PET-OMAD-S (machine-learned potential) gives Nb$_{2}$Mo$_{3}$ in R$\bar{3}$m (remark: without LO-TO splitting) a top optical phonon of 237 cm⁻¹. HSE12s gives MoCo in P4/mmm (remark: without LO-TO splitting) a top optical phonon of 266 cm⁻¹. vdW-DF2 predicts that CsBaCO3F in P-6m2 (remark: without LO-TO splitting) has a top optical phonon of 1298 cm⁻¹. SevenNet-l3i5 (machine-learned potential) predicts that HgZrPd in P4/nmm (remark: without LO-TO splitting) has a top optical phonon of 197 cm⁻¹. PET-OMat-S (machine-learned potential) predicts that layered LiMoO2 in R-3m (at 6 GPa) (remark: without LO-TO splitting) has a top optical phonon of 592 cm⁻¹. MACE-MPA-0+D3(BJ) (machine-learned potential) predicts that CaCdOSe in P6$_{3}$mc (remark: without LO-TO splitting) has a top optical phonon of 532 cm⁻¹. r²SCAN gives Sr$_{6}$SnSiNF in F$\bar{4}$3m (remark: without LO-TO splitting) a top optical phonon of 398 cm⁻¹. r²SCAN gives Ag$_{4}$SrP$_{2}$ in R$\bar{3}$m (remark: without LO-TO splitting) a top optical phonon of 235 cm⁻¹. PET-MAD-S 1.6 (machine-learned potential) predicts that fluorite-type PtAl2 in Fm-3m (+1.12% shear strain between [001] and [110]) (remark: without LO-TO splitting) has a top optical phonon of 285 cm⁻¹. HSE06 predicts that Ir$_{2}$CdAl in P4/mmm (remark: without LO-TO splitting) has a top optical phonon of 354 cm⁻¹. PBEsol gives Hg$_{2}$SnSiBi$_{4}$ in I$\bar{4}$ (remark: without LO-TO splitting) a top optical phonon of 275 cm⁻¹. r²SCAN gives NbFe2In in Fm-3m (-1% biaxial strain in the (110) plane) (remark: without LO-TO splitting) a top optical phonon of 273 cm⁻¹.